Simulation summary

Compound; Method; Remark; Result
Ir(111) deposited on MgSiN2(010); r2SCAN+rVV10; this method failed its lab check; "ideal work of separation 2.08 J/m²; adhesion energy Wad (capped at twice the metal's surface energy) 2.08 J/m²; Young contact angle θY 106 °"
Fm-3m MnO(100) on P-4m2 InGaAs2(100) [zincblende (110)]; r2SCAN+rVV10; -; "ideal work of separation 0.54 J/m²; closest atomic contact across the interface 2.78 Å; interface dipole barrier -0.33 eV"